First-principles data

Formula & Space group & Theory & Lowest optical phonon at the zone centre (negative if imaginary) [cm⁻¹] \\
\hline
TiSn2S5Se & P3m1 & MACE-MPA-0+D3(BJ) (machine-learned potential) & 24.09 \\